Computed values

tetragonal Ag1 Ga3 Y4 [P4/mmm, no. 123] by PBEsol → B0 74 GPa
tetragonal Al3 Ge1 La1 [I4mm, no. 107] by PET-MAD-S 1.6 (machine-learned potential) → B0 80 GPa
HfZr2NbN4 [I4/mmm] by PET-OMat-S (machine-learned potential) → B0 254 GPa
monoclinic C3 S2 Se1 Y6 [C2/m, no. 12] by PBEsol → B0 109 GPa
cubic Cs2 H6 Pd1 [Fm-3m, no. 225] by MACE-MPA-0 (machine-learned potential) → B0 21 GPa
monoclinic As5 Ga6 Sb1 [Cm, no. 8] by PET-OMAD-S (machine-learned potential) → B0 56 GPa
trigonal Au2 Ge2 Ti1 Y1 [P3m1, no. 156] by PBEsol → B0 112 GPa
GaAl2PAs2 [Imm2] by PBEsol → B0 76 GPa
tetragonal In2 N2 Sc5 Ti1 [I4/mmm, no. 139] by PET-OMat-S (machine-learned potential) → B0 110 GPa
monoclinic Ga1 Zn1 Zr1 [C2/m, no. 12] by SevenNet-0 (machine-learned potential) → B0 101 GPa
BaSrZn2O4 [Pmn21] by rigid-ion Morse (force field) → B0 91 GPa
tetragonal Ba2 Sr1 Zn1 [P4mm, no. 99] by HSE06 → B0 13 GPa
Cu2CdGeTe2Se2 [C2] by PBEsol → B0 59 GPa
hexagonal Ag1 Au1 Cs6 O2 [P-6m2, no. 187] by SevenNet-0+D3(BJ) (machine-learned potential) → B0 14 GPa
trigonal Bi2 Cu1 Ni1 [P-3m1, no. 164] by PET-OMat-S (machine-learned potential) → B0 75 GPa
orthorhombic Ge1 O4 Si1 [C222_1, no. 20] by PBEsol → B0 16 GPa
InGa2P2Sb [Cm] by PET-OMAD-S (machine-learned potential) → B0 62 GPa
Ti2RuAl [Immm] by PBEsol → B0 158 GPa
rhombohedral Al5 In3 P6 Sb2 [R3m, no. 160] by PBEsol → B0 67 GPa
rhombohedral Be1 P2 Rb4 [R-3m, no. 166] by PBEsol → B0 17 GPa
monoclinic Au1 Ga1 S1 Te1 [Cc, no. 9] by r2SCAN → B0 27 GPa
tetragonal Ag1 Cd4 La1 Mg1 [P4/mmm, no. 123] by PET-OMAD-S (machine-learned potential) → B0 52 GPa
Sn3S3Se2Te [P3m1] by rVV10 → B0 34 GPa
orthorhombic Ge1 Ir1 Sr2 [Amm2, no. 38] by PET-OMAD-S (machine-learned potential) → B0 47 GPa
tetragonal Ag1 In1 Sc2 [P4/mmm, no. 123] by PBEsol → B0 83 GPa
Sc3ZnGa2 [P4/mmm] by PET-OMAD-S (machine-learned potential) → B0 81 GPa
tetragonal Mo2 Nb3 Ta1 W2 [I4mm, no. 107] by PBEsol → B0 245 GPa
orthorhombic Bi1 Ir1 S1 [Pca2_1, no. 29] by PET-OMAD-S (machine-learned potential) → B0 141 GPa
defect chalcopyrite HgAl2Te4 by PET-OMAD-S (machine-learned potential) → B0 29 GPa
rhombohedral Br6 Li1 Ru1 [R-3, no. 148] by SevenNet-l3i5 (machine-learned potential) (remark: not the ground state) → B0 12 GPa
cubic Cu1 In1 Pd1 Ti1 [F-43m, no. 216] by PET-OMat-S (machine-learned potential) → B0 127 GPa
monoclinic Ge8 Pb1 Sn3 [Cm, no. 8] by PBEsol → B0 53 GPa